Simulation summary

At the GGA-PBEsol level, the band of the Si-O stretch of OH bonded to Si and Zr (one mode per cell) at the reacting site after the step Zr-O-H* + HfCl4 → Zr-O-HfCl3* + HCl (earlier: ZrCl4 binds at O-H and loses Cl as HCl, then H2O replaces the grafted group's Cl with OH, releasing HCl (three times)) on (101)-oriented alpha-cristobalite SiO₂ with 4.9 Q3 Si-OH surface sites per nm² (1.6 nm² cell) (remark: not checked against measurements; the product may have lower forms; less sure, as it couples to atoms that were held; rough, from few k-points) shows an infrared intensity (per cell, summed over both in-plane directions) of 260 km/mol.